Nd1 O4 Sr3 (Pm-3m, No. 221) by DFT (r2SCAN) (remark: 4f moments left out) → magnetization M 0.00 μB per atom
(C2H6)(CH4)(HCl)2(PCl2F) (P-1), (001) surface by r2SCAN+rVV10 → surface energy γ 0.08 J m-2
ZrO2 (P42/nmc) by AMSET (on r2SCAN's bands) → electron mobility in the photodiode 31.6 cm2/V·s, μp in the photodiode 8.3 cm2/V·s
Br1 Ge2 Pr3 (P-3m1, No. 164) by r2SCAN+rVV10 → bulk modulus B0 47 GPa